Crystal & System & Theory & Remark & E_seg vs. substitutional solute in bulk Mo (E_seg < 0: segregation favored) [eV] \\
\hline
Zr at the Σ13 (510)[001] symmetric tilt grain boundary in bcc Mo & substituting on the most compressed Mo site, one solute atom per 0.76 nm² & r2SCAN & this method missed its lab check & 0.48 \\